Simulation summary

## gas-phase oxygen transfer Rh(acac)(CO) + N2O → RhO(acac)(CO) + N2, acac: acetylacetonate
ωB97X-D3(BJ) results
entropy of activation at 298 K and 1 bar relative to the separated reactants on the triplet path: -145.0 J/(mol K)
zero-point energy contribution to the activation enthalpy relative to the separated reactants on the triplet pathway: -4.0 kJ/mol